PBE predicts that alpha-Li3Sb has a ΔE_f of -0.64 eV atom⁻¹.
r²SCAN predicts that orthorhombic Hf2Ti3Ni2Os3 (Immm, orthorhombic) has a ΔE_f of -0.65 eV atom⁻¹.
r²SCAN gives monoclinic Na2Pb3Se5 (C2/m, monoclinic) a ΔE_f of -0.75 eV atom⁻¹.
r²SCAN predicts that orthorhombic BaSc2O4 (Cmcm, orthorhombic) has a ΔE_f of -3.52 eV atom⁻¹.
PBE gives tetragonal Gd2MgPd2 (P4/mbm, tetragonal) a ΔE_f of -0.75 eV atom⁻¹.
r²SCAN predicts that monoclinic Eu2HgO4 (C2/m, monoclinic) has a ΔE_f of -2.34 eV atom⁻¹.
r²SCAN gives rhombohedral Ni2Zr3S6 (R3, rhombohedral) a ΔE_f of -1.50 eV atom⁻¹.
r²SCAN predicts that triclinic BaBeGe2Te6 (P1, triclinic) has a ΔE_f of -0.54 eV atom⁻¹.
r²SCAN predicts that rhombohedral Y2Fe17C3 (R-3m, rhombohedral) has a ΔE_f of -0.06 eV atom⁻¹.
r²SCAN predicts that thortveitite-type Ca2As2O7 has a ΔE_f of -2.27 eV atom⁻¹.
r²SCAN gives hexagonal YZnPb (P63mc, hexagonal) a ΔE_f of -0.41 eV atom⁻¹.
HSEsol gives triclinic SrGeB2Se6 (P1, triclinic) a ΔE_f of -0.66 eV atom⁻¹.
r²SCAN+U predicts that cubic K2NiVF6 (Fm-3m, cubic) has a ΔE_f of -2.87 eV atom⁻¹.
r²SCAN predicts that cubic SrIrAs (P213, cubic) has a ΔE_f of -0.90 eV atom⁻¹.
HSE06 gives rhombohedral LaYAl2O6 (R32, rhombohedral) a ΔE_f of -3.42 eV atom⁻¹.
r²SCAN+U gives orthorhombic MnSiO3 (C2221, orthorhombic) a ΔE_f of -2.64 eV atom⁻¹. Measurements on MnSiO3 (amorphous) find a formation enthalpy of -307.2 kcal/mol (298 K, glassy).